Simulation summary

Formula  Case  Method  Smallest Ni–Cl separation [angstrom]  Smallest Ni–N separation [angstrom]
gaseous NiCl2(tmeda)⁻  doublet, rearranged, anion of: dichloro(tetramethylethylenediamine)nickel  ωB97X-D3(BJ)  2.233  2.140